reaction CH2C(O)O* + O* → CHC(O)O* + OH* on the Rh(100) surface / r²SCAN+rVV10//rev-vdW-DF2 (remark: not checked against measurements) / reaction energy (each species adsorbed separately): 0.24 eV